Computed values

We ran r2SCAN+D3(BJ) on cubic SrSnO3 (remark: doubtful) and found that its harmonic average of the effective mass of holes over crystal directions is 1.012 m0. We ran DFT (PBEsol) on a neutral vacant In site in a sheet of ordered In0.5Ga0.5Se0.5Te0.5 (36 atoms per supercell) and found that its thickness between the outermost atoms is 5.372 angstrom, its mean radial shift ⟨Δr⟩ of the defect's first neighbours (negative if inward) is -0.833 angstrom and its maximum displacement of a host atom from its unrelaxed position is 1.283 angstrom. We ran PET-OMAD-S (machine-learned potential) on HgZnSnSeS3 (P1) and found that its incompressibility is 31 GPa. We ran DFT-LDA on a Cd atom occupying a Ga lattice site in ordered AgGa0.5Al0.5Se2 (I-4) (sublattice concentration 1/4) (remark: doubtful) and found that its total magnetization of the cell is 0.380 μ_B and its maximum site-projected spin moment is 0.033 μ_B. We ran DFT (PBEsol) on a (100)-oriented B3Sb2As surface (Imm2) (slab thickness = 7.2 Å) and found that its EA is 4.7 eV. When a neutral Si-on-Nb antisite in Be2YNbSi2 (P-3m1) (biaxially strained by +2% in the (0001) plane (ordered-cell indices), supercell of 24 atoms) is calculated with r2SCAN meta-GGA, the density of states N(E) averaged over approximately EF ± 0.4 eV is 0.287 states/eV per atom. We ran DFT (PBE) on the (001) surface of LiAlO2 (P41212) (4.7 Å film) and found that its calculated bandgap is 3.5 eV. When a neutral vacant H site (site 1 of 2) in LiAlH4 (Cmm2) (biaxially strained by +0.75% in the (110) plane, cell of 48 atoms) is calculated with DFT (PBE), the total magnetization of the cell is 1 μ_B and the maximum site-projected spin moment is 0.118 μ_B. We ran DFT (PBEsol) on a thin film exposing the (110) face of ScSe (t ≈ 12 Å, outermost Se atoms replaced with P) and found that its calculated bandgap is 0.0 eV. When As4S3Se3 (Cm) is calculated with GLLB-SC, the electron effective mass m* is 0.27 m0. We ran HSE06@PBE on the (110) surface of zinc-blende GaAs (F-43m) (18.3 Å film) and found that its calculated bandgap is 1.2 eV. In experiments on bulk GaAs (cubic, F-43m), the band gap is 1.4 eV (298 K). We ran DFT (PBEsol) on a two-dimensional structure of PtPdS4 and found that its IP is 6.3 eV. We ran r2SCAN meta-GGA on the (010) surface of Pb4SnS3Te2 (I4mm) (6.2 Å film) and found that its mean NN distance is 2.776 angstrom, its slab thickness d between the centres of the outermost atoms is 3.387 angstrom and its smallest interatomic separation is 2.654 angstrom. We ran DFT (PBEsol) on a (100)-oriented Ag2CoSn surface (P4/nmm) (slab thickness = 4.1 Å) and found that its surface energy γ is 1.2 J/m^2. We ran HSE06@PBE on a neutral O interstitial in zinc-blende ZnS (F-43m) (32-atom cell) and found that its calculated width of the largest electronic gap close to EF is 3.199 eV and its calculated ε(lowest unoccupied) − ε(highest occupied) is 3.199 eV. In the lab, undoped ZnS (β, F-43m) shows a band gap of 3.6 eV (0 K). We ran DFT (PBEsol) on a (010)-oriented Ag2CuSn surface (P21/m) (slab thickness = 4.6 Å) (remark: doubtful) and found that its density of states N(E) averaged over approximately EF ± 0.2 eV is 0.516 states/eV per atom. We ran r2SCAN meta-GGA on Ta substituting for Zr in D023 ZrAl3 (I4/mmm) (12.5% Ta) and found that its length of lattice vector a is 3.980 angstrom, its lattice constant c is 17.15 angstrom, its mean dopant-site bond length (CN = 12) is 2.862 angstrom and its ΔV_atom/V_atom is -1.290 %. When the (11-20) surface of MgLu (P-6m2) (9.8 Å film) is calculated with DFT (PBEsol), the mean NN distance is 3.210 angstrom, the slab thickness d between the centres of the outermost atoms is 8.274 angstrom and the smallest interatomic separation is 3.183 angstrom. We ran PBE+D3(BJ) on CrCo3O8 (R-3m) and found that its calculated bandgap is 0.0 eV. We ran vdW-DF-cx on Ir2Pd3 (Immm) and found that its density of states N(E) averaged over approximately EF ± 0.2 eV is 1.356 states/eV per atom. We ran DFT (PBEsol) on a neutral Y-on-Tb antisite in TbYGa4 (P6/mmm) (24 atoms per supercell) (remark: doubtful) and found that its density of states N(E) averaged over approximately EF ± 0.4 eV is 1.077 states/eV per atom and its spin polarization near EF is -58.47 %. We ran DFT (PBEsol) on a (110)-oriented TiSiGe surface (F222) (slab thickness = 4.2 Å) (remark: doubtful) and found that its work function is 3.9 eV. When In5PAs4 (I-4) is calculated with DFT (PBEsol), the E_form is -0.2 eV/atom. When a (11-20)-oriented ordered In0.5Ga0.5N surface (R3m) (slab thickness = 6.8 Å) is calculated with DFT (PBE), the mean NN distance is 1.963 angstrom, the slab thickness d between the centres of the outermost atoms is 5.457 angstrom and the smallest interatomic separation is 1.877 angstrom. We ran r2SCAN meta-GGA on the (100) surface of Si2CGe (Pmn21) (8.6 Å film) (remark: doubtful: it includes the strain energy of another functional's geometry) and found that its surface energy γ is 1.2 J/m^2. We ran DFT (PBE) on CdInAlO4 (R3m) and found that its C33 is 267.2 GPa, its C44 is 28.41 GPa, its Hill-averaged Poisson ratio is 0.374, its speed of sound (longitudinal, polycrystalline) is 5.817 km s⁻¹, its isotropic aggregate VS is 2.611 km s⁻¹ and its Debye temperature (elastic) is 375.7 K. When A15 Nb3Os (Pm-3n) is calculated with DFT (PBE), the density of states N(E) averaged over approximately EF ± 0.4 eV is 0.682 states/eV per atom. We ran DFT-LDA on a (100)-oriented loellingite FeAs2 surface (slab thickness = 10.5 Å) (remark: doubtful: it includes the strain energy of another functional's geometry) and found that its surface energy γ is 2.5 J/m^2. When a (11-20)-oriented ordered Hg0.5Zn0.5O surface (P3m1) (slab thickness = 5.1 Å) is calculated with r2SCAN+D4, the calculated minimum vertical band gap is 1.957 eV. We ran DFT (PBE) on a (11-20)-oriented CSi3 surface (R3m) (slab thickness = 8.2 Å) and found that its density of states N(E) averaged over approximately EF ± 0.2 eV is 0.285 states/eV per atom. We ran revTPSS on MgSc3Ag4 (Im-3m) (remark: doubtful: the average over energy may be far from the value at the Fermi level itself, and can even change the other way) and found that its density of states N(E) averaged over approximately EF ± 0.4 eV is 0.839 states/eV per atom. We ran HSE06@PBE on WO2 (R3m) and found that its calculated minimum vertical band gap is 2.241 eV.